{"compound": "Ag2MgSnS4", "space_group": "P-42m", "method": "perturbation theory (r²SCAN)", "ε_∞ used in AMSET": 6.0}
{"compound": "Ac3Zn8", "space_group": "Immm", "method": "r2SCAN", "crystallographic density D_x [g/cc]": 7.77, "energy relative to the most stable decomposition products [meV per atom]": 6, "E_coh per atom [eV/atom]": 2.36, "electronic DOS g(E_F) [per eV per atom]": 0.84}
{"compound": "K2GeSe4", "space_group": "P21/c", "method": "r²SCAN+rVV10", "crystallographic density D_x [g/cc]": 3.73, "energy relative to the most stable decomposition products [meV per atom]": -19, "E_coh per atom [eV/atom]": 3.27, "experiment": "K2GeSe4 (monoclinic): density = 3.65 g/cm³ (X-ray density)"}
{"compound": "ilmenite-type zinc metastannate", "method": "rev-vdW-DF2", "net magnetic moment μ [μB/atom]": 0.00}